{"compound": "hexagonal Co₂Si", "space_group": "#189", "method": "r2SCAN+rVV10", "average DOS within approximately ±0.2 eV of the Fermi level [states/eV per atom]": 0.218, "degree of spin polarisation around EF [%]": 1.58, "largest local magnetic moment (spin contribution) [μ_B]": 1.397}
{"compound": "Nb3W3Ge2Si", "space_group": "P-62m", "method": "SCAN", "average DOS within approximately ±0.2 eV of the Fermi level [states/eV per atom]": 0.324}
{"compound": "tetragonal Sc₃RuAg₂", "space_group": "#123", "system": "uniaxial strain ∥ [001]: -1%", "method": "WC", "average DOS within approximately ±0.2 eV of the Fermi level [states/eV per atom]": 0.668}
{"compound": "tetragonal Co₂ZrGe₂", "space_group": "#139", "system": "biaxially strained by +1.6% in the (110) plane, cell otherwise fixed", "method": "LDA", "average DOS within approximately ±0.2 eV of the Fermi level [states/eV per atom]": 0.630, "elastic strain energy [meV/atom]": 9.594, "average in-plane stress (tensile positive) [GPa]": 6.626}
{"compound": "Sc3Se2S", "space_group": "Immm", "system": "-1% uniaxial strain along [001]", "method": "HSE06", "average DOS within approximately ±0.2 eV of the Fermi level [states/eV per atom]": 0.369, "elastic strain energy [meV/atom]": 0.533, "axial stress under uniaxial loading (tensile positive) [GPa]": -1.007}
{"compound": "orthorhombic Zr₃WN₄", "space_group": "#25", "method": "LDA", "average DOS within approximately ±0.2 eV of the Fermi level [states/eV per atom]": 0.393}
{"compound": "Sr2CuZn", "space_group": "R3m", "system": "+3.6% uniaxial strain along [11-20]", "method": "r2SCAN+SOC", "average DOS within approximately ±0.2 eV of the Fermi level [states/eV per atom]": 0.680, "mean magnitude of the group velocity on the Fermi surface [10⁵ m/s]": 5.041}
{"compound": "tetragonal W₈Hg", "space_group": "#139", "system": "uniaxial strain ∥ [001]: +3.6%", "method": "SG4", "average DOS within approximately ±0.2 eV of the Fermi level [states/eV per atom]": 0.767, "elastic strain energy [meV/atom]": 19.03, "axial stress under uniaxial loading (tensile positive) [GPa]": 10.21}
{"compound": "cubic Y₃GaN", "space_group": "#221", "method": "LDA", "average DOS within approximately ±0.2 eV of the Fermi level [states/eV per atom]": 0.340, "VRH shear modulus G [GPa]": 74.13, "Young's modulus (Voigt–Reuss–Hill average) [GPa]": 179.5, "stiffness matrix element C11 [GPa]": 224.7, "stiffness matrix element C12 [GPa]": 42.62, "stiffness matrix element C44 [GPa]": 64.59}
{"compound": "orthorhombic Zn₃Al", "space_group": "#44", "method": "LDA", "average DOS within approximately ±0.2 eV of the Fermi level [states/eV per atom]": 0.333, "mean magnitude of the group velocity on the Fermi surface [10⁵ m/s]": 11.13}
{"compound": "trigonal Fe₂Co₃Ge", "space_group": "#164", "system": "uniaxial strain ∥ [0001]: -2%", "method": "rev-vdW-DF2", "average DOS within approximately ±0.2 eV of the Fermi level [states/eV per atom]": 0.934, "degree of spin polarisation around EF [%]": -61.84, "largest local magnetic moment (spin contribution) [μ_B]": 2.747}
{"compound": "tetragonal TaZnAl₂", "space_group": "#119", "method": "LDA+SOC", "average DOS within approximately ±0.2 eV of the Fermi level [states/eV per atom]": 0.338, "mean magnitude of the group velocity on the Fermi surface [10⁵ m/s]": 5.361}